{"compound": "pristine W(110)", "system": "isopropoxodimethylaluminium adsorbed, 1.13 nm² cell, gas at 10 Pa", "method": "transition-state theory on rev-vdW-DF2//r2SCAN+rVV10", "remark": "this method missed its lab check on desorption", "log10 of the equilibrium fractional coverage by the intact molecule, ignoring reactions (250 °C)": 0.0}
{"compound": "amorphous In-Ga-Zn-O (In:Ga:Zn = 2:3:1)", "system": "O atom (bonded to 3 Ga; 2.53 Å from the defect) at an O vacancy holding one H (charge -1; as H on metal; the missing O was bonded to 1 In and 2 Ga; nearest metals Ga at 1.6 Å, Ga at 2.2 Å, In at 2.5 Å, Ga at 2.7 Å and Ga at 3.5 Å)", "method": "HSE06 on r2SCAN geometries", "remark": "such values missed their lab check; a learned potential made the glass; it may ionize in a larger cell; metals trap two of the electrons, and in HSE06 such forms are almost never as stable as charge +1", "quadrupole coupling C_Q of ¹⁷O [MHz]": 4.75}
{"compound": "antipolar orthorhombic HfO2 (Pbca) with 6.25 cat.% Gd, 3.12 cat.% Ti and charge-compensating oxygen vacancies (1.56% of O sites)", "system": "stress-free, one quasi-random Hf29Gd2TiO63 cell", "method": "r2SCAN+rVV10", "volume per cation site [Å³]": 33.24}
{"compound": "transfer of one fluorine atom from adsorbed Mo(NH)F3 to the Mo/N-terminated β-Mo2N(001) surface to leave adsorbed Mo(NH)F2", "method": "harmonic transition-state theory on RPBE//rev-vdW-DF2", "log10 of the forward rate constant in s⁻¹ (200 °C)": 4.7, "log10 of the forward rate constant in s⁻¹ (300 °C)": 6.3, "log10 of the forward rate constant in s⁻¹ (400 °C)": 7.4, "log10 of the backward rate constant in s⁻¹ (300 °C, per site at unit coverages)": 6.9}
{"compound": "zinc-blende AlAs", "space_group": "F-43m", "system": "interstitial Li, with the pure elements as reservoirs", "method": "r2SCAN with HSE06 band edges", "remark": "a lower state may be missing; not checked against measurements", "formation energy with Fermi level in mid gap [eV]": -0.50, "most stable charge with Fermi level in mid gap [e]": 1}
{"compound": "F segregated to the Σ11 (113)[1-10] symmetric tilt GB in face-centred cubic Rh", "system": "1.19 solute atoms per nm²", "method": "DFT-r2SCAN", "remark": "this method missed its lab check", "segregation energy from its most stable site in bulk Rh (negative if bound) (most stable site) [eV]": -0.81}
{"compound": "α-cristobalite SiO2(101) with 4.9 Q3 silanols (single Si-OH) per nm²", "system": "reaction O-Hf(OMe)3* + H2S → O-Hf(OMe)2(SH)* + MeOH (co-reactant's ligand exchange; following O-H* + Hf(OMe)4 → O-Hf(OMe)3* + MeOH; the grafted Hf is bonded to one O and one OH of the surface), 1.63 nm² cell", "method": "transition-state theory on rev-vdW-DF2//r2SCAN+rVV10", "remark": "r2SCAN+rVV10 missed its lab check on barriers; the products lie above the transition state", "log10 of the rate of crossing the barrier in s⁻¹ (from the gas at 1 Torr, per free site, 100 °C)": 4.3, "log10 of the rate of crossing the barrier in s⁻¹ (from the gas at 1 Torr, per free site, 200 °C)": 3.7, "log10 of the rate of crossing the barrier in s⁻¹ (from the gas at 1 Torr, per free site, 300 °C)": 3.4, "log10 of the rate of crossing the barrier in s⁻¹ (from the gas at 1 Torr, per free site, 400 °C)": 3.2, "log10 of the rate constant of crossing the barrier in s⁻¹ (from the adsorbed state, 100 °C)": 9.7, "log10 of the rate constant of crossing the barrier in s⁻¹ (from the adsorbed state, 200 °C)": 10.1}
{"compound": "wurtzite Al0.75Sc0.25N alloyed with Si at 2.08% of the metal sites and C at 2.08% of the non-metal sites", "system": "stress-free, one quasi-random Al35Sc12SiCN47 cell", "method": "DFT (LDA)", "longitudinal sound speed along c at open circuit [km/s]": 9.09}
{"compound": "fluorite-type nickel disilicide", "system": "interstitial F (F_i) diffusion, path: the lowest for long-range travel", "method": "RPBE", "remark": "not checked against measurements", "lowest principal value of the saddle's elastic dipole less the ground state's orientation average (positive if it expands the crystal) [eV]": -1.5, "middle principal value of the saddle's elastic dipole less the ground state's orientation average (positive if it expands the crystal) [eV]": 8.6, "highest principal value of the saddle's elastic dipole less the ground state's orientation average (positive if it expands the crystal) [eV]": 13.4}
{"compound": "wurtzite aluminum nitride", "space_group": "P63mc, hexagonal", "system": "Ni-on-Al substitution, net spin 2 μB at charge -1 and 1 μB at charge -2", "method": "DFT-HSE06", "remark": "such values missed their lab check", "emission width at 0 K (hole capture at charge -2) [eV]": 0.52}
{"compound": "H-covered Si(001)-2×1", "system": "neutral Te atom on Si's site, 2.36 nm² cell", "method": "RPBE//r2SCAN+rVV10", "remark": "r2SCAN+rVV10 missed its lab check", "segregation energy from the ninth atomic layer to the top atomic layer, with that site's H gone to the gas as ½ H2 (negative if favourable) [eV]": -1.57}
{"compound": "reaction AlF3(CO)(g) → AlF2(CO)(g) + F(g)", "method": "ωB97M-V//ωB97X-D3(BJ)", "remark": "not checked against measurements", "bond dissociation energy at 0 K [eV]": 6.89}
{"compound": "single Si vacancy on TiSi2(001) (C49 phase, Si/Ti termination)", "system": "ideal cut", "method": "r2SCAN + transition-state theory with r2SCAN vibrations", "remark": "this method missed its lab check on pure metals' adatoms; this ideal face wouldn't be stable in equilibrium", "log10 of the defect's own diffusion coefficient in cm²/s at 300 °C (along [100])": -9.9, "log10 of the surface mass-transport diffusivity δD in cm³/s at 100 °C (along [100], stoichiometric crystal)": -34.6, "log10 of the surface mass-transport diffusivity δD in cm³/s at 300 °C (along [100], stoichiometric crystal)": -26.1, "log10 of the surface mass-transport diffusivity δD in cm³/s at 400 °C (along [100], stoichiometric crystal)": -23.7}
{"compound": "a 6-atom Bi cluster on monolayer h-BN", "system": "lowest form found, unreacted with the surface", "method": "DFT-PBEsol", "remark": "the same calculation in r2SCAN+rVV10 missed its lab check", "binding energy per atom against isolated adatoms (positive if bound) [eV]": 2.35, "energy to detach one atom as an isolated adatom [eV]": 2.92, "binding energy per atom against free atoms (positive if bound) [eV]": 2.40, "energy to split into adsorbed clusters of 4 and 2 atoms [eV]": 1.47, "energy to split into adsorbed clusters of 3 and 3 atoms [eV]": 3.00}
{"compound": "Si(100)-(2×1) slab with one NH2 at the same end of every dimer in a row and one H at the opposite end", "system": "surface Si atom (bonded to H and 2 Si, and to F of the adsorbate; 1.6 Å below the adsorbate-free surface's top heavy atom) beside reacted F2 (split into 2 × F (on Si)), coverage 0.85 per nm²", "method": "PBEsol ΔSCF on r2SCAN+rVV10 geometries", "remark": "other products may be lower", "core-level Si 2p3/2 binding energy (from the vacuum level of the adsorbate-free surface, calibrated to one measured line) [eV]": 104.66, "core-level Si 2p3/2 binding-energy shift (relative to the substrate's own line) [eV]": 1.27}
{"compound": "a-HfO2/a-SiO2 MIM structure (TiN(001) electrodes, added O dose of 1.7 × 10¹⁴ atoms/cm²)", "system": "added Al atom (bonded to 5 O at 1.85 to 1.95 Å; 2.3 Å into the amorphous HfO2 from the electrode's outer plane) at Al on N's site (2.3 Å into the amorphous HfO2 from the electrode's outer plane) in a stack", "method": "r2SCAN ΔSCF", "remark": "atoms' shifts narrowly missed their lab check; one small model of the interface; includes a wider rearrangement of the stack; atoms move off their sites; the oxide's binding energies are probably too high", "core-level Al 2p binding energy (from the Fermi level, calibrated to one measured line) [eV]": 75.56}
{"compound": "substrate-free film of 5 cation planes cleaved parallel to (111) from a rhombohedral HfO2 crystal (R3)", "system": "indexed on a 5.1 × 5.1 × 5.1 Å cell, with 1 × (F⁻ added on the positive face and O replaced by F on the negative face) per 44 Å² cell", "method": "r2SCAN+rVV10", "remark": "not checked against measurements; it may have no barrier to the lower form; only metastable", "mean bond length of O bound to 4 cations (at the polarization's positive face) [Å]": 2.16, "mean Bader charge of O bound to 4 cations (at the polarization's positive face) [e]": -1.34}
{"compound": "amorphous InGaZnO4", "system": "O atom (bonded to 3 In and 1 Ga; to 2 In and 1 Ga without the defect; 3.15 Å from the defect) at interstitial H (charge -1; as H on metal; nearest metals Zn at 1.8 Å, In at 1.8 Å, In at 2.6 Å, In at 3.2 Å and Ga at 3.3 Å)", "method": "LAK on r2SCAN geometries", "remark": "such values missed their lab check; a learned potential made the glass; usually not the lowest form at this charge; includes a lasting rearrangement of the glass", "quadrupole coupling C_Q of ¹⁷O [MHz]": 2.43}
{"compound": "AlBrCl2 adsorbed on Al-terminated Al3Ta(110)", "method": "detailed balance with unit sticking on r2SCAN+rVV10//rev-vdW-DF2", "remark": "the same calculation in rev-vdW-DF2 missed its lab check on binding energies", "log10 of the desorption rate constant in s⁻¹ (200 °C)": -8.5, "log10 of the desorption rate constant in s⁻¹ (300 °C)": -4.1, "log10 of the desorption rate constant in s⁻¹ (400 °C)": -1.0}
{"compound": "the reaction Al(N(CH3)2)2(Cp)* → Al(N(CH3)2)2* + (Cp)* on Al-terminated θ-CuAl2(001)", "method": "rev-vdW-DF2", "remark": "this method missed its lab check", "activation barrier from the adsorbed reactant [eV]": 0.64, "energy of the transition state relative to the gas-phase reactant [eV]": -1.97}
{"compound": "gaseous Nb(OEt)⁻", "system": "anion of: ethoxoniobium", "method": "ωB97M-V//ωB97X-D3(BJ)", "ground-state spin multiplicity": 4}
{"compound": "reaction [SiO(OH)3]⁻ + C4H6O6 ⇌ [Si(C4H4O6)(OH)3]⁻ + H2O in aqueous solution", "system": "ligand, in any protonation state: L-tartrate", "method": "ωB97M-V/SMD//B3LYP-D4 with 12 explicit outer waters plus a DLPNO-CCSD(T) correction found without them", "remark": "not checked against measurements, and ωB97M-V/SMD's mean absolute error on binding constants is 1.8 log units", "log10 of the equilibrium constant at 25 °C": 5.8}
{"compound": "gas-phase reaction Ti(OMe)4(AsH3) → Ti(OMe)4 + AsH3", "method": "ωB97M(2)//PBE0-D3(BJ)", "remark": "not checked against measurements; a ligand is only loosely held", "bond dissociation enthalpy at 298 K [kJ/mol]": 10.3}
{"compound": "amorphous WO3 with 4.1 OH per nm² (a model of tungsten's native oxide)", "system": "MoO2Cl2 adsorbed on a full inhibitor layer of (dimethylamino)trimethylsilane (bound by SiMe3(NMe2) + H* → SiC3H9* + C2H7N; 2.7 per nm²), less one molecule per cell,, 1.46 nm² cell", "method": "rev-vdW-DF2//r2SCAN+rVV10", "remark": "not checked against measurements; one patch of a glass that a learned potential made", "molecular adsorption energy (negative if bound) [eV]": -0.60}